Computed values

## B–F cleavage of [B(OH)₃-F]⁻(aq) by OH⁻(aq), extra explicit H2O: 3, etchant: 1 mol/L, mechanism: dissociative
ωB97M-V/C-PCM//B3LYP-D4 results
remark: this method missed its lab check; continuum solvation is poor at so high a charge
activation free energy at 25 °C (largest rise from the reactants or any earlier minimum): 53.0 kJ/mol
log10 of the per-bond transition state theory rate in s⁻¹ at 25 °C in 1 M etchant: 3.5

## the aqueous oxidation of the Si-H bond of Si(OSiH3)3-H (a cluster model of silicon's native oxide) by H2O2 with HCl, 3 further explicit waters, etchant at 1 mol/L, its parts already together, multistep oxidation
LC-ωPBE-D3(BJ)/SMD//B3LYP-D4 results
remark: this method missed its lab check
activation free energy at 25 °C (largest rise from the reactants or any earlier minimum): 137.3 kJ/mol
log10 of the pseudo-first-order Eyring rate constant per bond in s⁻¹ at 25 °C and 1 mol/L preassociated etchant: -11.3